{"formula": "1T-Nb2CS2", "sg": "P-3m1", "case": "crystal structure from r2SCAN", "xc": "LAK + Boltzmann transport with a constant mean free path", "remark": "the same calculation in r2SCAN missed its lab check; without dispersion, so weakly bound layers or chains may lie too far apart; so anisotropic that a polycrystal's value can lie far from the mean; numerically unsure, as it hardly conducts in one direction", "ordinary weak-field Hall coefficient at 295 K (negative if electron-like) (field along a) [×10⁻¹⁰ m³/C]": -4.78, "ordinary weak-field Hall coefficient at 295 K (negative if electron-like) (field along c) [×10⁻¹⁰ m³/C]": -4.92, "ordinary weak-field Hall coefficient at 295 K (negative if electron-like) (averaged over directions) [×10⁻¹⁰ m³/C]": -4.83}
{"formula": "clean Ge(001)-2×1", "case": "reaction Al (second layer) + Ge (top layer) → Al (top layer) + Ge (second layer) (direct exchange between the top two layers; the two bonded atoms swap places directly, with no adatom or vacancy to help), 2.56 nm² cell", "xc": "RPBE//r2SCAN+rVV10", "remark": "not checked against measurements", "reaction energy [eV]": -0.33}
{"formula": "reaction Ni(tmeda)Cl2* → Ni(tmeda)Cl* + Cl* on Ni-terminated δ-Ni2Si(100) (axes b < a < c)", "case": "tmeda: tetramethylethylenediamine", "xc": "rev-vdW-DF2", "remark": "this method missed its lab check", "activation barrier from the adsorbed reactant [eV]": 0.33, "energy of the transition state relative to the gas-phase reactant [eV]": -2.26}
{"formula": "oxygen-vacancy–sulfur complex near the interface of an amorphous Al2O3 film on amorphous InGa3Zn2O8", "case": "at a depth of 0.7 Å in amorphous Al2O3 from interface 1", "xc": "TASK", "remark": "one site in one model; the glass itself may hold the carrier; includes a wider rearrangement of the stack; an unsure charge correction; its depth differs with its charge; the same calculation in HSE06 missed its lab check", "transition level above valence band of amorphous InGa3Zn2O8 (+3/+2) [eV]": 0.19}
{"formula": "aqueous half-reaction [Ru(NH3)5(H2O)]³⁺ + e⁻ ⇌ [Ru(NH3)5(H2O)]²⁺", "xc": "LC-ωPBE-D3(BJ)/SMD//B3LYP-D4 with no outer waters and a literature proton hydration energy", "remark": "the same calculation in ωB97M-V/SMD missed its lab check; the method's mean absolute error on like measurements is 0.44 V", "standard reduction potential vs SHE [V]": 0.10}
{"formula": "Si2N2O (disilicon dinitride oxide)", "sg": "Cmc21", "case": "O antisite on the N site complexed with a Si vacancy defect, charge -2, spin 1/2, about C1 symmetry, nucleus: N with 2 Si at 1.64 Å, 2.73 Å from the atom with the most spin", "xc": "r2SCAN on HSE06 geometries", "quadrupole coupling eQVzz/h of ¹⁴N [MHz]": -1.39, "net spin on the atom (in its Voronoi cell) [electrons]": 0.204}
{"formula": "interstitial-type O defect in an electrode/dielectric/electrode stack of TiN(001) and amorphous ZrO2 with 5.2 more O per square nanometre", "case": "9.1 Å off the electrode's outermost plane at interface 2, located in a-ZrO2, 8.6×10¹³ per cm²", "xc": "LAK", "remark": "one site in one model; the defect moves or rebonds away from this site", "charge state at the electrode's Fermi level [e]": -2, "number of Bader electrons that the electrode gains from the defect": -0.68, "Bader charge of the O atom [e]": -1.29}
{"formula": "bare RuAl(110)", "case": "Cl atom (bonded to W, and to Al and Ru of the surface) of intact adsorbed WOCl4, coverage 1.00 per nm²", "xc": "PBEsol ΔSCF on r2SCAN+rVV10 geometries", "remark": "its lab check passed, but had no case like this; at best metastable, as a reacted form is lower", "core-level Cl 2p3/2 binding energy (from the Fermi level, calibrated to one measured line) [eV]": 198.64}